monoclinic TaNbP2 [Pc] | PBEsol | shortest distance between two atoms 2.512 Å
spinel CdAl2S4, As(S) center, 12.5% As substitution | r2SCAN (remark: doubtful) | net spin moment of the cell 0.487 μB | largest spin moment on one atom 0.115 μB
In5GaSe6 [Cm] | PET-MAD-S 1.6+D3(BJ) (machine-learned potential) | bulk modulus 30 GPa
rhombohedral Zr5Al2C3 [R-3m], Sn(Al) center, 16.7% Sn substitution | LDA | density of states within about 0.4 eV of the Fermi level 0.320 states/eV per atom
monoclinic SnGe2Si7 [Cm] | HSEsol | calculated widest gap near the Fermi level 0.590 eV | calculated gap between filled and empty levels 0.590 eV
AlN [F-43m], (110) surface, 7.8 Å film | PBE | electron affinity 3.18 eV; vs measured: AlN (wurtzite, P63mc): electron affinity 1.9 eV (298 K)
In2GaSe3, nanosheet | HSE06@PBE | calculated band gap 2.42 eV
monoclinic GaAl4Sb5 [Cm], Ge(Sb) center (next to 2 Al and 2 Ga), site fraction 1/15 | PBEsol | calculated widest gap near the Fermi level 0.919 eV | calculated gap between filled and empty levels 0.000 eV; vs measured: Al0.8Ga0.2Sb (alloy, F-43m): band gap 1.49 eV (300 K, cast ingot, p-type 8.6e17 to 2.8e18 cm-3, optical)